Relaxed structures from a DFT study of the ligand transfer F* + B(CH3)3 → CH3* + BF(CH3)2, which hands CH3 to a top Mg atom (originally bonded to 5 F) on MgF2(110)

They can include metastable forms and reference structures, such as a clean host or a free molecule. Learned potentials proposed many of the starting structures, and made any amorphous part.

A slab (BC3F96H9Mg48), relaxed in r2SCAN+rVV10 with the first 40 atoms held:
157
Lattice="13.0206 0 0 6.5103 12.1487 0 0 0 25" pbc="T T F"
F 0.002 -0.001 6
F 6.512 -0.001 6
F 6.512 3.036 6
F 13.023 3.036 6
F 6.512 6.074 6
F 13.022 6.073 6
F 6.512 9.111 6
F 13.022 9.111 6
Mg 6.51 1.518 7.135
Mg 13.02 1.518 7.135
Mg 6.51 4.555 7.135
Mg 13.02 4.555 7.135
Mg 6.51 7.592 7.135
Mg 13.02 7.592 7.135
Mg 6.51 10.629 7.135
Mg 13.02 10.629 7.135
F 2.028 1.517 7.167
F 4.482 1.518 7.162
F 8.538 1.517 7.167
F 10.992 1.518 7.162
F 4.481 4.555 7.162
F 8.538 4.554 7.167
F 10.992 4.554 7.162
F 15.048 4.555 7.167
F 4.481 7.592 7.162
F 8.538 7.591 7.167
F 10.992 7.591 7.162
F 15.048 7.592 7.167
F 8.538 10.629 7.167
F 10.992 10.629 7.162
F 15.048 10.629 7.167
F 17.503 10.629 7.162
Mg 3.255 -0.001 7.346
Mg 9.765 -0.001 7.346
Mg 3.255 3.036 7.346
Mg 9.765 3.036 7.346
Mg 3.255 6.074 7.346
Mg 9.765 6.073 7.346
Mg 9.765 9.11 7.346
Mg 16.275 9.111 7.346
F 6.508 -0.001 8.55
F 13.019 -0.001 8.55
F 6.508 3.036 8.55
F 13.019 3.036 8.55
F 6.508 6.073 8.55
F 13.019 6.073 8.549
F 6.509 9.111 8.549
F 13.019 9.111 8.55
F 9.767 0.006 9.268
F 3.256 3.037 9.258
F 9.767 3.029 9.268
F 3.256 6.072 9.257
F 9.768 6.067 9.257
F 9.767 9.113 9.257
F 16.279 9.116 9.258
F 9.767 12.147 9.258
Mg 0 -0.001 10.529
F 1.301 1.518 10.526
Mg 3.256 1.518 10.528
F 5.21 1.518 10.528
F 7.805 1.518 10.547
F 11.726 1.518 10.548
Mg 6.509 3.037 10.529
Mg 13.021 3.036 10.53
Mg 9.767 4.549 10.544
Mg 3.256 4.554 10.53
F 5.21 4.558 10.529
F 7.807 4.555 10.537
F 11.726 4.556 10.54
F 14.321 4.555 10.529
Mg 6.512 6.074 10.532
Mg 13.022 6.074 10.53
F 5.213 7.591 10.532
F 7.81 7.593 10.526
Mg 9.766 7.593 10.522
F 11.723 7.593 10.532
F 14.32 7.591 10.526
Mg 16.277 7.59 10.523
Mg 6.511 9.11 10.53
Mg 13.022 9.11 10.532
F 7.811 10.629 10.529
Mg 9.766 10.63 10.53
F 11.72 10.626 10.529
F 14.318 10.629 10.537
Mg 16.277 10.635 10.544
F 18.237 10.627 10.54
Mg 13.02 12.147 10.529
Mg 9.765 1.517 10.572
F 3.256 0.001 11.808
F 3.255 3.034 11.808
F 9.77 3.049 11.831
F 3.255 6.071 11.806
F 9.762 6.088 11.795
F 9.766 9.113 11.806
F 16.272 9.096 11.795
F 16.281 12.135 11.831
F 6.472 3.047 12.511
F 13.053 3.037 12.514
F 6.502 6.079 12.518
F 13.04 6.08 12.516
F 6.53 9.104 12.516
F 13.013 9.104 12.518
F 6.542 12.147 12.513
F 12.982 12.138 12.511
Mg 3.257 0.001 13.717
Mg 3.257 3.034 13.716
Mg 3.258 6.069 13.717
Mg 9.765 6.082 13.7
Mg 9.769 9.115 13.716
Mg 16.276 9.102 13.701
F 8.516 1.517 13.789
Mg 9.758 3.042 13.775
F 11.005 4.579 13.844
F 17.516 10.604 13.843
Mg 16.269 12.142 13.776
F 2.027 1.517 13.918
F 4.484 1.518 13.92
Mg 6.514 1.518 13.898
F 11.002 1.518 13.863
Mg 13.016 1.518 13.908
F 4.483 4.549 13.918
Mg 6.515 4.558 13.924
F 8.531 4.583 13.869
Mg 13.021 4.558 13.912
F 15.05 4.55 13.914
F 4.484 7.587 13.901
Mg 6.511 7.593 13.935
F 8.539 7.6 13.912
F 10.994 7.597 13.901
Mg 13.022 7.591 13.935
F 15.05 7.584 13.912
Mg 6.511 10.626 13.912
F 8.54 10.634 13.914
F 10.994 10.635 13.918
Mg 13.025 10.626 13.925
F 15.041 10.602 13.87
F 6.555 0.007 15.059
F 12.984 -0.001 15.063
F 6.556 3.028 15.059
F 12.984 3.036 15.064
F 6.508 6.071 15.073
F 13.011 6.065 15.07
F 6.5 9.119 15.069
F 13.018 9.112 15.073
H 8.897 0.18 15.905
H 8.89 2.858 15.905
H 10.636 3.451 15.931
H 17.157 11.746 15.928
C 9.848 0.141 16.453
C 9.839 2.901 16.455
B 10.445 1.523 16.918
H 9.64 3.544 17.319
H 16.165 11.646 17.317
H 12.27 0.627 17.84
H 12.3 2.406 17.773
C 11.661 1.53 17.893
H 11.257 1.58 18.914

A slab (BC3F96H9Mg48), relaxed in r2SCAN+rVV10 with the first 40 atoms held:
157
Lattice="13.0206 0 0 6.5103 12.1487 0 0 0 25" pbc="T T F"
F 0.002 -0.001 6
F 6.512 -0.001 6
F 6.512 3.036 6
F 13.023 3.036 6
F 6.512 6.074 6
F 13.022 6.073 6
F 6.512 9.111 6
F 13.022 9.111 6
Mg 6.51 1.518 7.135
Mg 13.02 1.518 7.135
Mg 6.51 4.555 7.135
Mg 13.02 4.555 7.135
Mg 6.51 7.592 7.135
Mg 13.02 7.592 7.135
Mg 6.51 10.629 7.135
Mg 13.02 10.629 7.135
F 2.028 1.517 7.167
F 4.482 1.518 7.162
F 8.538 1.517 7.167
F 10.992 1.518 7.162
F 4.481 4.555 7.162
F 8.538 4.554 7.167
F 10.992 4.554 7.162
F 15.048 4.555 7.167
F 4.481 7.592 7.162
F 8.538 7.591 7.167
F 10.992 7.591 7.162
F 15.048 7.592 7.167
F 8.538 10.629 7.167
F 10.992 10.629 7.162
F 15.048 10.629 7.167
F 17.503 10.629 7.162
Mg 3.255 -0.001 7.346
Mg 9.765 -0.001 7.346
Mg 3.255 3.036 7.346
Mg 9.765 3.036 7.346
Mg 3.255 6.074 7.346
Mg 9.765 6.073 7.346
Mg 9.765 9.11 7.346
Mg 16.275 9.111 7.346
F -0.001 0 8.549
F 13.02 6.073 8.549
F 6.511 9.111 8.549
F 13.021 9.11 8.549
F 6.509 -0.001 8.55
F 6.51 3.036 8.551
F 13.021 3.036 8.551
F 6.509 6.073 8.55
F 3.251 0.009 9.259
F 9.764 -0.001 9.259
F 3.25 3.037 9.268
F 9.762 3.036 9.258
F 3.251 6.064 9.259
F 9.764 6.073 9.259
F 9.762 9.106 9.256
F 16.273 9.114 9.257
Mg 6.506 -0.001 10.533
F 1.293 1.519 10.55
F 5.211 1.519 10.537
F 7.808 1.516 10.536
Mg 9.763 1.517 10.531
F 11.718 1.517 10.527
Mg 6.508 3.036 10.535
Mg 13.016 3.036 10.534
F 5.211 4.553 10.537
F 7.808 4.556 10.536
Mg 9.763 4.554 10.531
F 11.718 4.555 10.527
F 14.314 4.553 10.549
Mg 6.506 6.073 10.533
Mg 13.018 6.074 10.529
F 5.211 7.595 10.525
F 7.808 7.59 10.536
Mg 9.764 7.59 10.534
F 11.72 7.594 10.528
F 14.317 7.592 10.532
Mg 16.275 7.593 10.521
Mg 6.51 9.11 10.532
Mg 13.02 9.111 10.531
F 7.807 10.629 10.532
Mg 9.765 10.628 10.519
F 11.722 10.626 10.525
F 14.319 10.631 10.536
Mg 16.275 10.631 10.535
F 18.23 10.627 10.527
Mg 19.527 12.147 10.529
Mg 3.253 1.527 10.556
Mg 3.253 4.546 10.556
F 9.772 0.003 11.811
F 3.258 3.037 11.848
F 9.769 3.036 11.809
F 3.263 6.089 11.795
F 9.773 6.069 11.811
F 9.764 9.111 11.803
F 16.274 9.11 11.804
F 9.775 12.131 11.792
F 6.52 3.036 12.518
F 12.974 3.037 12.523
F 6.505 6.078 12.516
F 12.992 6.08 12.51
F 6.505 9.109 12.515
F 13.017 9.112 12.515
F 13.016 12.144 12.517
F 19.498 12.141 12.51
Mg 9.768 0.002 13.725
Mg 9.748 3.036 13.718
Mg 3.258 6.08 13.699
Mg 9.768 6.07 13.724
Mg 9.758 9.108 13.714
Mg 16.269 9.112 13.716
Mg 9.769 12.139 13.694
F 2.007 1.484 13.818
Mg 3.235 3.035 13.809
F 15.029 4.587 13.833
F 4.479 1.502 13.885
Mg 6.498 1.517 13.929
F 8.533 1.513 13.9
F 10.99 1.532 13.942
Mg 13.02 1.513 13.914
F 10.99 4.54 13.938
F 4.48 4.57 13.887
Mg 6.499 4.556 13.928
F 8.533 4.559 13.898
Mg 13.02 4.561 13.914
F 4.48 7.6 13.905
Mg 6.508 7.591 13.932
F 8.536 7.588 13.898
F 10.988 7.594 13.905
Mg 13.015 7.597 13.924
F 15.043 7.592 13.896
Mg 6.506 10.625 13.924
F 8.533 10.628 13.891
F 10.989 10.621 13.903
Mg 13.017 10.631 13.933
F 15.046 10.633 13.9
F 17.499 10.628 13.909
F 6.505 0 15.07
F 13.014 -0.001 15.058
F 6.503 3.037 15.067
F 13.124 3.037 15.074
F 6.511 6.074 15.068
F 13.003 6.075 15.057
F 6.516 9.112 15.066
F 13.025 9.11 15.067
H 3.085 2.07 15.962
H 3.182 3.894 15.971
C 2.912 2.99 16.531
H 1.065 0.841 17.139
H 14.283 5.302 17.096
B 14.504 3.057 17.217
H 3.666 2.948 17.328
C 13.85 1.73 17.726
C 13.953 4.445 17.684
H 12.863 4.472 17.741
H 12.765 1.8 17.819
H 1.21 1.552 18.742
H 14.313 4.602 18.711

A slab (BC3F96H9Mg48), relaxed in r2SCAN+rVV10 with the first 40 atoms held:
157
Lattice="13.0206 0 0 6.5103 12.1487 0 0 0 25" pbc="T T F"
F 0.002 -0.001 6
F 6.512 -0.001 6
F 6.512 3.036 6
F 13.023 3.036 6
F 6.512 6.074 6
F 13.022 6.073 6
F 6.512 9.111 6
F 13.022 9.111 6
Mg 6.51 1.518 7.135
Mg 13.02 1.518 7.135
Mg 6.51 4.555 7.135
Mg 13.02 4.555 7.135
Mg 6.51 7.592 7.135
Mg 13.02 7.592 7.135
Mg 6.51 10.629 7.135
Mg 13.02 10.629 7.135
F 2.028 1.517 7.167
F 4.482 1.518 7.162
F 8.538 1.517 7.167
F 10.992 1.518 7.162
F 4.481 4.555 7.162
F 8.538 4.554 7.167
F 10.992 4.554 7.162
F 15.048 4.555 7.167
F 4.481 7.592 7.162
F 8.538 7.591 7.167
F 10.992 7.591 7.162
F 15.048 7.592 7.167
F 8.538 10.629 7.167
F 10.992 10.629 7.162
F 15.048 10.629 7.167
F 17.503 10.629 7.162
Mg 3.255 -0.001 7.346
Mg 9.765 -0.001 7.346
Mg 3.255 3.036 7.346
Mg 9.765 3.036 7.346
Mg 3.255 6.074 7.346
Mg 9.765 6.073 7.346
Mg 9.765 9.11 7.346
Mg 16.275 9.111 7.346
F 6.507 0 8.549
F 6.507 6.072 8.549
F 6.506 9.11 8.549
F 13.016 9.111 8.549
F 13.018 -0.001 8.55
F 6.506 3.036 8.552
F 13.017 3.036 8.552
F 13.018 6.073 8.55
F 3.262 0.009 9.259
F 9.77 -0.001 9.259
F 3.263 3.036 9.268
F 9.771 3.036 9.258
F 3.262 6.064 9.259
F 9.77 6.073 9.259
F 9.771 9.106 9.256
F 16.282 9.115 9.256
Mg 0.005 0 10.533
F 1.3 1.519 10.534
F 7.813 1.518 10.524
Mg 9.768 1.518 10.531
F 11.723 1.516 10.538
Mg 6.515 3.036 10.534
Mg 13.023 3.036 10.536
F 7.813 4.555 10.525
Mg 9.768 4.554 10.531
F 11.723 4.556 10.538
F 14.32 4.553 10.534
Mg 6.514 6.074 10.529
Mg 13.025 6.073 10.533
F 5.214 7.593 10.534
F 7.811 7.594 10.525
Mg 9.767 7.59 10.534
F 11.723 7.59 10.538
F 14.32 7.595 10.522
Mg 16.277 7.593 10.52
Mg 6.511 9.111 10.531
Mg 13.022 9.11 10.531
F 7.81 10.626 10.522
Mg 9.767 10.628 10.52
F 11.724 10.629 10.534
F 14.322 10.627 10.524
Mg 16.277 10.631 10.534
F 18.233 10.631 10.538
Mg 13.024 12.147 10.529
Mg 3.258 1.527 10.556
F 5.217 1.519 10.551
Mg 3.258 4.546 10.557
F 5.217 4.553 10.552
F 9.758 0.003 11.811
F 3.251 3.036 11.849
F 9.761 3.036 11.808
F 9.758 6.07 11.811
F 16.266 6.09 11.794
F 9.765 9.111 11.803
F 16.275 9.11 11.803
F 9.756 12.132 11.793
F 6.558 3.036 12.524
F 13.014 3.036 12.518
F 6.543 6.08 12.51
F 13.029 6.078 12.516
F 6.518 9.112 12.514
F 13.029 9.109 12.514
F 6.519 12.143 12.516
F 13.054 12.141 12.51
Mg 9.764 0.002 13.724
Mg 9.784 3.036 13.718
Mg 9.764 6.071 13.723
Mg 16.274 6.081 13.697
Mg 9.773 9.109 13.715
Mg 16.283 9.112 13.715
Mg 9.764 12.14 13.696
F 4.504 1.485 13.823
Mg 3.276 3.036 13.811
F 4.504 4.587 13.826
F 2.031 1.501 13.887
Mg 6.512 1.513 13.914
F 8.542 1.532 13.937
F 10.999 1.514 13.897
Mg 13.033 1.517 13.93
F 8.542 4.541 13.937
Mg 6.512 4.56 13.914
F 10.999 4.558 13.897
Mg 13.033 4.556 13.929
F 15.052 4.571 13.888
F 4.489 7.593 13.891
Mg 6.517 7.597 13.924
F 8.544 7.594 13.908
F 10.996 7.589 13.895
Mg 13.024 7.591 13.932
F 15.053 7.599 13.906
Mg 6.514 10.631 13.932
F 8.542 10.622 13.906
F 10.999 10.628 13.89
Mg 13.027 10.625 13.923
F 15.054 10.628 13.909
F 17.506 10.633 13.896
F 0 0 15.069
F 6.409 3.036 15.075
F 13.03 3.036 15.067
F 6.522 6.074 15.057
F 13.018 6.074 15.068
F 6.506 9.11 15.066
F 13.015 9.112 15.066
F 13.032 12.147 15.056
H 3.385 2.112 15.956
H 3.37 3.938 15.964
C 3.594 3.024 16.526
H 5.364 0.804 17.11
H 5.361 5.257 17.094
B 5.021 3.032 17.222
H 2.835 3.014 17.318
C 5.626 1.675 17.713
C 5.611 4.395 17.714
H 6.712 1.705 17.815
H 6.694 4.37 17.843
H 5.23 1.494 18.723
H 5.189 4.586 18.711

A slab (CF95H3Mg48), relaxed in r2SCAN+rVV10 with the first 40 atoms held:
147
Lattice="13.0206 0 0 6.5103 12.1487 0 0 0 25" pbc="T T F"
F 0.002 -0.001 6
F 6.512 -0.001 6
F 6.512 3.036 6
F 13.023 3.036 6
F 6.512 6.074 6
F 13.022 6.073 6
F 6.512 9.111 6
F 13.022 9.111 6
Mg 6.51 1.518 7.135
Mg 13.02 1.518 7.135
Mg 6.51 4.555 7.135
Mg 13.02 4.555 7.135
Mg 6.51 7.592 7.135
Mg 13.02 7.592 7.135
Mg 6.51 10.629 7.135
Mg 13.02 10.629 7.135
F 2.028 1.517 7.167
F 4.482 1.518 7.162
F 8.538 1.517 7.167
F 10.992 1.518 7.162
F 4.481 4.555 7.162
F 8.538 4.554 7.167
F 10.992 4.554 7.162
F 15.048 4.555 7.167
F 4.481 7.592 7.162
F 8.538 7.591 7.167
F 10.992 7.591 7.162
F 15.048 7.592 7.167
F 8.538 10.629 7.167
F 10.992 10.629 7.162
F 15.048 10.629 7.167
F 17.503 10.629 7.162
Mg 3.255 -0.001 7.346
Mg 9.765 -0.001 7.346
Mg 3.255 3.036 7.346
Mg 9.765 3.036 7.346
Mg 3.255 6.074 7.346
Mg 9.765 6.073 7.346
Mg 9.765 9.11 7.346
Mg 16.275 9.111 7.346
F 6.516 3.037 8.542
F 13.009 3.05 8.525
F 6.515 6.078 8.542
F 6.507 9.114 8.547
F 13.017 9.101 8.534
F 6.511 12.137 8.545
F 13.018 12.142 8.545
F 13.01 6.077 8.553
F 3.258 0.003 9.259
F 9.791 3.042 9.261
F 3.24 3.068 9.28
F 9.804 6.076 9.261
F 16.247 6.052 9.285
F 9.789 9.117 9.262
F 16.259 9.097 9.266
F 16.274 12.133 9.258
Mg 6.511 0.017 10.53
F 1.291 1.49 10.491
Mg 3.257 1.531 10.543
F 5.221 1.522 10.525
F 7.822 1.514 10.496
Mg 9.767 1.509 10.527
F 11.713 1.484 10.461
Mg 6.516 3.041 10.52
Mg 13.022 2.995 10.459
F 5.226 4.561 10.539
F 7.826 4.561 10.5
Mg 9.769 4.554 10.532
Mg 6.515 6.078 10.518
Mg 13.026 6.08 10.512
F 5.218 7.596 10.528
F 7.825 7.606 10.494
Mg 9.768 7.602 10.526
Mg 6.51 9.104 10.53
Mg 13.019 9.145 10.477
F 7.812 10.616 10.537
Mg 9.766 10.64 10.537
F 11.722 10.646 10.511
F 14.319 10.645 10.511
Mg 16.275 10.621 10.537
F 18.229 10.616 10.538
Mg 6.509 12.129 10.533
F 11.737 4.562 10.585
F 14.283 4.554 10.588
F 11.734 7.601 10.567
F 14.29 7.603 10.581
Mg 16.277 7.576 10.555
Mg 3.259 4.553 10.692
F 9.796 3.033 11.814
F 9.781 6.085 11.804
F 9.795 9.108 11.825
F 16.241 9.113 11.821
F 9.763 12.142 11.811
F 16.278 12.145 11.817
F 3.224 2.949 11.852
F 16.253 6.158 11.863
F 12.877 2.851 12.407
F 6.515 0.015 12.524
F 6.664 2.996 12.479
F 6.661 6.131 12.479
F 6.515 9.107 12.518
F 13.004 9.231 12.456
F 6.501 12.126 12.529
F 12.897 6.131 12.64
F 4.621 4.536 13.344
F 14.872 4.555 13.359
Mg 12.989 4.375 13.554
Mg 3.249 0.073 13.721
Mg 9.762 3.019 13.728
Mg 9.723 6.091 13.703
Mg 13.022 7.774 13.698
Mg 16.257 9.044 13.733
Mg 9.762 9.151 13.74
Mg 16.275 12.12 13.733
Mg 6.516 4.56 13.833
F 8.548 1.498 13.926
F 4.483 1.558 13.924
Mg 6.498 1.556 13.931
Mg 3.259 3.189 13.895
F 8.572 4.548 13.908
F 11.03 4.606 13.908
Mg 3.288 5.909 13.911
F 4.455 7.564 13.93
Mg 6.488 7.586 13.922
F 8.564 7.628 13.933
Mg 6.503 10.611 13.938
F 15.034 10.594 13.925
F 17.487 10.589 13.909
F 8.54 10.667 13.909
F 10.992 10.665 13.923
F 10.992 1.506 13.95
Mg 13.03 1.474 13.959
F 2.01 1.56 13.959
F 14.96 7.53 13.966
F 11.034 7.572 13.963
Mg 13.013 10.706 13.952
F 6.5 3.091 15.031
F 13.01 3.129 14.954
F 6.511 6.046 15.015
F 12.98 9.102 15.019
F 6.525 0.046 15.095
F 6.527 9.095 15.07
F 19.499 12.121 15.096
C 3.257 4.635 15.784
H 3.657 3.645 16.088
H 3.994 5.278 16.287
H 15.349 4.72 16.36

A slab (BC3F96H9Mg48), relaxed in r2SCAN+rVV10 with the first 40 atoms held:
157
Lattice="13.0206 0 0 6.5103 12.1487 0 0 0 25" pbc="T T F"
F 0.002 -0.001 6
F 6.512 -0.001 6
F 6.512 3.036 6
F 13.023 3.036 6
F 6.512 6.074 6
F 13.022 6.073 6
F 6.512 9.111 6
F 13.022 9.111 6
Mg 6.51 1.518 7.135
Mg 13.02 1.518 7.135
Mg 6.51 4.555 7.135
Mg 13.02 4.555 7.135
Mg 6.51 7.592 7.135
Mg 13.02 7.592 7.135
Mg 6.51 10.629 7.135
Mg 13.02 10.629 7.135
F 2.028 1.517 7.167
F 4.482 1.518 7.162
F 8.538 1.517 7.167
F 10.992 1.518 7.162
F 4.481 4.555 7.162
F 8.538 4.554 7.167
F 10.992 4.554 7.162
F 15.048 4.555 7.167
F 4.481 7.592 7.162
F 8.538 7.591 7.167
F 10.992 7.591 7.162
F 15.048 7.592 7.167
F 8.538 10.629 7.167
F 10.992 10.629 7.162
F 15.048 10.629 7.167
F 17.503 10.629 7.162
Mg 3.255 -0.001 7.346
Mg 9.765 -0.001 7.346
Mg 3.255 3.036 7.346
Mg 9.765 3.036 7.346
Mg 3.255 6.074 7.346
Mg 9.765 6.073 7.346
Mg 9.765 9.11 7.346
Mg 16.275 9.111 7.346
F 13.019 0 8.548
F 13.019 3.036 8.549
F 13.019 6.072 8.547
F 6.509 9.111 8.549
F 13.018 9.111 8.549
F 6.508 -0.001 8.551
F 6.508 3.036 8.552
F 6.508 6.073 8.551
F 3.256 0.001 9.26
F 9.768 0 9.259
F 3.256 3.037 9.261
F 9.767 3.037 9.261
F 3.255 6.071 9.26
F 9.768 6.071 9.26
F 9.767 9.11 9.259
F 16.277 9.11 9.259
Mg 6.51 0 10.535
F 1.298 1.518 10.531
Mg 3.256 1.519 10.536
F 5.212 1.518 10.536
F 7.809 1.518 10.533
Mg 9.765 1.519 10.536
F 11.723 1.518 10.533
Mg 6.51 3.036 10.537
Mg 13.021 3.035 10.528
Mg 3.255 4.554 10.54
F 5.211 4.554 10.536
F 7.81 4.554 10.534
Mg 9.765 4.554 10.539
F 11.723 4.553 10.535
F 14.319 4.553 10.533
Mg 6.51 6.072 10.536
Mg 13.021 6.075 10.524
F 5.212 7.591 10.533
F 7.809 7.591 10.531
Mg 9.765 7.591 10.534
F 11.722 7.594 10.53
F 14.319 7.593 10.527
Mg 16.276 7.591 10.534
Mg 6.51 9.108 10.531
Mg 13.021 9.113 10.53
F 7.809 10.628 10.528
Mg 9.766 10.63 10.533
F 11.722 10.631 10.533
F 14.32 10.631 10.53
Mg 16.276 10.629 10.533
F 18.233 10.628 10.53
Mg 6.51 12.146 10.525
F 3.253 -0.001 11.809
F 9.767 -0.001 11.809
F 3.255 3.034 11.815
F 9.765 3.034 11.814
F 3.255 6.074 11.811
F 9.765 6.074 11.811
F 9.765 9.111 11.807
F 16.275 9.111 11.807
F 6.512 0.001 12.518
F 6.511 3.037 12.52
F 13.02 3.031 12.517
F 6.511 6.071 12.519
F 13.021 6.079 12.5
F 6.512 9.106 12.513
F 13.022 9.116 12.511
F 6.511 12.144 12.504
Mg 3.255 -0.001 13.723
Mg 3.255 3.038 13.734
Mg 9.765 3.038 13.733
Mg 3.254 6.072 13.728
Mg 9.768 6.073 13.727
Mg 9.765 9.11 13.72
Mg 16.277 9.11 13.72
Mg 16.277 12.147 13.723
F 2.024 1.518 13.905
F 4.481 1.517 13.907
Mg 6.511 1.519 13.937
F 8.541 1.516 13.906
F 10.997 1.519 13.905
Mg 13.021 1.501 13.907
F 4.48 4.556 13.91
Mg 6.511 4.554 13.941
F 8.542 4.556 13.909
F 11.001 4.553 13.882
Mg 13.021 4.565 13.897
F 15.04 4.554 13.877
F 4.482 7.592 13.902
Mg 6.511 7.588 13.935
F 8.54 7.592 13.902
F 10.995 7.594 13.895
Mg 13.021 7.604 13.914
F 15.048 7.593 13.896
Mg 6.511 10.618 13.921
F 8.538 10.629 13.896
F 10.993 10.629 13.9
Mg 13.021 10.633 13.934
F 15.05 10.629 13.903
F 17.504 10.628 13.894
F 13.021 6.08 15.037
F 6.509 12.14 15.045
F 6.51 0 15.07
F 6.516 3.035 15.072
F 13.022 3.033 15.054
F 6.511 6.073 15.071
F 6.511 9.109 15.065
F 13.021 9.111 15.062
H 11.726 5.023 16.805
H 14.382 5.019 16.761
H 2.24 3.463 16.894
H 10.846 3.472 16.966
H 0.921 1.196 17.328
H 12.175 1.198 17.347
B 13.059 3.271 17.278
C 11.694 4.066 17.329
C 14.428 4.061 17.283
C 13.062 1.748 17.668
H 14.692 4.282 18.325
H 11.465 4.288 18.379
H 13.074 1.703 18.766

A slab (BC3F96H9Mg48), relaxed in r2SCAN+rVV10 with the first 40 atoms held:
157
Lattice="13.0206 0 0 6.5103 12.1487 0 0 0 25" pbc="T T F"
F 0.002 -0.001 6
F 6.512 -0.001 6
F 6.512 3.036 6
F 13.023 3.036 6
F 6.512 6.074 6
F 13.022 6.073 6
F 6.512 9.111 6
F 13.022 9.111 6
Mg 6.51 1.518 7.135
Mg 13.02 1.518 7.135
Mg 6.51 4.555 7.135
Mg 13.02 4.555 7.135
Mg 6.51 7.592 7.135
Mg 13.02 7.592 7.135
Mg 6.51 10.629 7.135
Mg 13.02 10.629 7.135
F 2.028 1.517 7.167
F 4.482 1.518 7.162
F 8.538 1.517 7.167
F 10.992 1.518 7.162
F 4.481 4.555 7.162
F 8.538 4.554 7.167
F 10.992 4.554 7.162
F 15.048 4.555 7.167
F 4.481 7.592 7.162
F 8.538 7.591 7.167
F 10.992 7.591 7.162
F 15.048 7.592 7.167
F 8.538 10.629 7.167
F 10.992 10.629 7.162
F 15.048 10.629 7.167
F 17.503 10.629 7.162
Mg 3.255 -0.001 7.346
Mg 9.765 -0.001 7.346
Mg 3.255 3.036 7.346
Mg 9.765 3.036 7.346
Mg 3.255 6.074 7.346
Mg 9.765 6.073 7.346
Mg 9.765 9.11 7.346
Mg 16.275 9.111 7.346
F 0 0 8.549
F 13.02 6.072 8.549
F 6.511 9.111 8.549
F 13.021 9.11 8.549
F 6.509 -0.001 8.55
F 6.51 3.036 8.551
F 13.021 3.036 8.551
F 6.51 6.073 8.55
F 3.251 0.008 9.259
F 9.764 -0.001 9.259
F 3.25 3.036 9.268
F 9.762 3.036 9.258
F 3.251 6.064 9.259
F 9.764 6.073 9.259
F 9.763 9.107 9.257
F 16.273 9.115 9.256
Mg 6.506 -0.001 10.533
F 1.294 1.519 10.549
F 5.211 1.519 10.536
F 7.809 1.517 10.536
Mg 9.763 1.518 10.531
F 11.719 1.517 10.526
Mg 6.508 3.036 10.535
Mg 13.016 3.036 10.534
F 5.211 4.553 10.536
F 7.808 4.556 10.536
Mg 9.763 4.555 10.531
F 11.719 4.555 10.526
F 14.314 4.553 10.55
Mg 6.506 6.073 10.533
Mg 13.018 6.074 10.529
F 5.212 7.595 10.524
F 7.809 7.59 10.536
Mg 9.765 7.59 10.535
F 11.72 7.594 10.527
F 14.317 7.592 10.533
Mg 16.275 7.593 10.52
Mg 6.51 9.11 10.531
Mg 13.021 9.111 10.532
F 7.807 10.629 10.532
Mg 9.765 10.628 10.521
F 11.722 10.626 10.525
F 14.319 10.631 10.536
Mg 16.275 10.631 10.534
F 18.231 10.627 10.527
Mg 19.528 12.147 10.529
Mg 3.254 1.526 10.556
Mg 3.253 4.546 10.556
F 9.774 0.003 11.811
F 3.259 3.035 11.848
F 9.77 3.036 11.809
F 3.265 6.09 11.793
F 9.774 6.069 11.812
F 9.766 9.111 11.804
F 16.276 9.11 11.803
F 9.774 12.132 11.795
F 6.519 3.036 12.518
F 12.974 3.035 12.524
F 6.505 6.077 12.516
F 12.988 6.08 12.511
F 6.506 9.109 12.514
F 13.016 9.112 12.515
F 13.015 12.143 12.516
F 19.502 12.141 12.51
Mg 9.769 0.002 13.725
Mg 9.748 3.036 13.718
Mg 3.258 6.081 13.695
Mg 9.769 6.07 13.725
Mg 9.759 9.109 13.716
Mg 16.269 9.112 13.715
Mg 9.769 12.14 13.698
F 2.009 1.485 13.831
Mg 3.236 3.037 13.81
F 15.028 4.588 13.821
F 4.481 1.502 13.888
Mg 6.5 1.517 13.928
F 8.534 1.514 13.896
F 10.99 1.532 13.94
Mg 13.021 1.511 13.915
F 10.99 4.54 13.942
F 4.48 4.571 13.887
Mg 6.499 4.555 13.928
F 8.533 4.559 13.897
Mg 13.021 4.559 13.915
F 4.48 7.6 13.905
Mg 6.508 7.59 13.933
F 8.536 7.588 13.898
F 10.989 7.594 13.909
Mg 13.016 7.596 13.924
F 15.044 7.593 13.892
Mg 6.506 10.624 13.924
F 8.533 10.628 13.894
F 10.99 10.621 13.906
Mg 13.019 10.63 13.933
F 15.047 10.633 13.898
F 17.499 10.627 13.906
F 6.513 -0.001 15.068
F 6.504 3.036 15.067
F 13.125 3.035 15.075
F 6.51 6.073 15.069
F 13.013 6.074 15.058
F 6.516 9.111 15.067
F 13.027 9.11 15.067
F 19.516 12.146 15.056
H 3.168 2.158 15.969
H 3.106 3.983 15.965
C 2.913 3.064 16.53
H 1.228 0.778 17.097
H 14.111 5.24 17.126
B 14.502 3.02 17.214
H 3.663 3.091 17.331
C 0.914 1.64 17.688
C 13.866 4.357 17.718
H 12.846 1.63 17.754
H 12.78 4.301 17.814
H 1.282 1.479 18.711
H 14.252 4.535 18.732
